Calculated properties

compound & space group & method & result \\
\hline
HfTa$_{2}$C$_{3}$ & #71 & Meep, on r2SCAN & wire grid polarizer contrast ratio at 193 nm 25.3 dB; WGP transmittance at 193 nm 30 % \\
Pr$_{4}$GeSbTe$_{2}$ & #10 & r2SCAN+rVV10 & incompressibility 61 GPa \\
SrBON & P21/c & r2SCAN & modulus of elasticity in shear 40 GPa; Young's modulus 103 GPa \\
Cs2SiAs2 & Ibam & r2SCAN & maximum directional lattice thermal conductivity at room temperature from the Boltzmann transport equation with r2SCAN 2.18 W/(m·K); r2SCAN isotope effect P = (κ$_{pure}$ − κ$_{nat}$)/κ$_{nat}$ on the lattice thermal conductivity at room temperature 0.6 % \\